Calculated properties

Task: estimate the PBEsol result for BeCd3S2Te2 (Fmm2, orthorhombic).
Answer: speed of sound (shear waves, polycrystal) 1.948 km/s and Θ_D (elastic) 220.2 K

Task: estimate the r2SCAN result for V2MoAu (P4/mmm, tetragonal).
Answer: lowest optical-branch frequency at the BZ center (negative for an imaginary mode) 116.3 cm-1

Q: What does r2SCAN+D3(BJ) give for TiSSe (P3m1)?
A: The E_form is -1.4 eV per atom.

Q: What does r2SCAN give for CaB2SiS6 (P1)?
A: The static ε_r is 13.

Q: What does AM05 give for CrPt5 (P4/mmm)?
A: The electronic density of states near the Fermi level (within about 0.2 eV) is 1.369 states/eV per atom, the spin polarization near E_F is 6.36 % and the highest spin magnetic moment among all atomic sites is 0.744 μB.

Task: estimate the revTPSS result for LiBaAs (P6_3/mmc, hexagonal).
Answer: E_form -1.1 eV per atom

Q: What does HSE06 give for YAuOSe (Cmme) (remark: without LO-TO splitting)?
A: The ω_max(Γ) is 494 cm-1.

Task: estimate the PBEsol result for MgRuGe2O6 (C2/m).
Answer: lowest optical-branch frequency at the BZ center (negative for an imaginary mode) -149.6 cm-1

Task: estimate the r2SCAN result for Na2LaBiTeS3 (Pm, monoclinic) (+1% uniaxial strain along [001], other dimensions held).
Answer: ⟨d_NN⟩ 2.882 angstrom, smallest first-neighbour distance of bismuth 2.812 angstrom and longest center-to-vertex distance in the Bi coordination polyhedron 3.058 angstrom

Task: estimate the PET-OMat-S (machine-learned potential) result for V2Pd (Fmmm, orthorhombic).
Answer: Θ_D (elastic) 359.4 K

Task: estimate the PBEsol result for CsNbO3 (R3m, rhombohedral) (remark: doubtful: the cell is unstable against strain in DFT).
Answer: C11 156.3 GPa, C12 47.35 GPa, C13 15.87 GPa, C33 164.4 GPa and C44 9.52 GPa

Q: What does PBEsol give for Ta2AsPO10 (P-4m2)?
A: The bulk elastic modulus is 141 GPa.